First-principles data

1. the Σ5 (430)/(100)[001] asymmetric tilt grain boundary in CsCl-type RhAl: r2SCAN radius of the largest sphere that contains no nucleus 2.17 Å
2. β-phase Si3N4 (0001) surface functionalized with NH2 at 6.0 groups/nm² and NH at 6.0 groups/nm², etch step (*N)2Si(OH)2 + H2O(g) → (*N)Si(OH)3 + *NH (H2O breaking the Si-N back bond, with a neighbouring group of the surface as the proton's relay; once the site has reacted with 1 H2O; the site also has a dative bond to *NH2), computational cell spanning 1.50 nm² in the surface plane: r²SCAN+rVV10 (remark: other bonds change too) Δμ⊥ per cell (initial surface → adsorbed products, outward positive) 0.00 e Å
3. gaseous Ti(OMe)3⁺, singlet, cation of: trimethoxotitanium: ωB97X-D3(BJ) Hirshfeld charge of the titanium atom 0.98 e, Hirshfeld partial charge of each methoxide ligand 0.01 e
4. gaseous PtOCl2, name: dichlorooxoplatinum: ωB97M-V//ωB97X-D3(BJ) O 2p character of the excess-electron orbital in the relaxed anion 63 %, Pt 5d character of the excess-electron orbital in the relaxed anion 33 %, r_rms of the extra electron's orbital in the relaxed anion 1.4 Å
5. amorphous SiN:H containing 20 at.% hydrogen (modeled as Si44N62H26), one Ne atom: r²SCAN on r²SCAN+rVV10 geometries (remark: not checked against measurements; the glass is a bond-switching model; in some cells the barrier is only a lower bound for its path, or the top is approximate, as no saddle converged) median permeation activation energy EP (5 cells, maximum along the most favorable pathway through the glass, measured from the free gas) 1.27 eV, median diffusion barrier over 5 cells (highest point on the lowest-barrier path through the glass, relative to the lowest-energy site) 1.15 eV
6. surface reaction PO(ads) → O(ads) + P(ads) on Al-terminated θ-CuAl2(001): optB88-vdW//rev-vdW-DF2 (remark: not checked against measurements) ΔEr (each adsorbed species calculated separately) -1.79 eV
7. non-crystalline In-Zn oxide of metal composition In:Zn = 1:5, O atom (bonded to 1 In and 3 Zn at 1.99 to 2.09 Å), defect-free, melt-quenched sample 2: r²SCAN with semicore states (remark: such values missed their lab check; a learned potential made the glass) ¹⁷O NMR quadrupolar coupling parameter C_Q -2.95 MHz
8. alpha-alumina in R-3c, native Al interstitial (Al(i)), ground-state configuration in each charge state: r2SCAN (remark: not checked against measurements) lowest principal value of the force dipole tensor at defect charge q = +1, Fermi level at the top of the valence band (positive when it dilates the crystal) 29.3 eV, median eigenvalue of Pij for q = +1 and EF = Ev (positive = lattice expansion) 29.3 eV, largest eigenvalue of the defect force-dipole tensor at charge +1, with the Fermi level at the valence band edge (positive when the defect expands the lattice) 44.5 eV